Simulation summary

crystal  symmetry  system  functional  remark  result
Ti₂TaCd  No. 225  -  PBEsol+DMFT  -  calculated electronic band gap 0.0 eV
Sc2AgP2O  C2/m  -  DFT (r2SCAN)  -  volume 16 Å³ per atom
Ag₃VS₂Se₂  No. 35  -  RS-DDH  -  calculated minimum vertical band gap 2.114 eV
YZrTi₂P₂  No. 107  -  DFT (r2SCAN)  -  C33 232.0 GPa; C44 90.66 GPa; Poisson's ratio (Voigt–Reuss–Hill average) 0.241; aggregate compressional wave velocity V_P 6.657 km s⁻¹; polycrystalline shear wave velocity 3.887 km s⁻¹; Debye temperature from elastic wave velocities 492.6 K
ordered Hf₀.₂Zr₀.₈Se₂  No. 164  -  TM  -  calculated minimum vertical band gap 1.136 eV
SrGaSb  P3m1  -  DFT (r2SCAN)  -  cell parameter a 4.438 angstrom; unit-cell parameter c 5.208 angstrom; mass per unit volume 5.217 g/cc; average distance from each atom to its closest neighbor 2.924 angstrom
WCoPt  No. 44  [010] axis strained uniaxially by -2%  DFT (r2SCAN)  -  DOS within ~0.2 eV of E_F 0.707 states/eV per atom; average electron speed at the Fermi level 4.221 10⁵ m/s; strain energy 3.468 meV atom⁻¹; σ_uniaxial (tensile > 0) -4.142 GPa
ordered Ag₂MgIn₀.₅Ga₀.₅  No. 123  -  PET-OMat-S (machine-learned potential)  without LO-TO splitting  highest optical phonon frequency at Γ 223 1/cm
MgSc₃O  No. 221  shear strain of +1.5% between the [110] and [001] directions  DFT (r2SCAN)  -  DOS within ~0.2 eV of E_F 0.522 states/eV per atom; strain energy 1.021 meV atom⁻¹; shearing stress 1.204 GPa
PCl₃ (phosphorus(III) chloride)  No. 2  -  DFT (LDA)  -  arithmetic mean of the Voigt and Reuss shear moduli 5.03 GPa; E_Hill 13.20 GPa; Poisson's ratio (Voigt–Reuss–Hill average) 0.312
CdHg3STe3  Amm2  +0.8% biaxial strain in the (001) plane  HISS  -  calculated electronic band gap 0.5 eV
alpha-tetraphosphorus pentasulfide  -  -  DD-RSH-CAM  -  calculated minimum vertical band gap 3.867 eV
NaYPoTe  No. 166  -  PET-MAD-S 1.6+D3(BJ) (machine-learned potential)  -  C44 19.99 GPa; Poisson's ratio (Voigt–Reuss–Hill average) 0.232; aggregate compressional wave velocity V_P 3.176 km s⁻¹; polycrystalline shear wave velocity 1.876 km s⁻¹; Debye temperature from elastic wave velocities 195.8 K
LiZn2AlSe4  I-4  -  PET-MAD-S 1.6 (machine-learned potential)  -  ΔH_f -1.1 eV per atom
Zn₄O₃S  No. 121  12 GPa  BLYP  -  calculated electronic band gap 1.1 eV
V₄NiPd  No. 10  -  hybrid DFT (HSE06)  -  calculated electronic band gap 0.0 eV